First-principles data

- alpha-quartz SiO2 [P3221], S on O's site, net spin 0 μB at charge +2 and 1 μB at charge +1: r2SCAN (remark: it has rearranged away from the named sites; the same atoms are lower as another defect; one charge would lose its carrier to a band) ΔQ in the one-dimensional configuration coordinate diagram (+2/+1) 8.61 amu^½ Å, max. atomic displacement, +2/+1 0.74 Å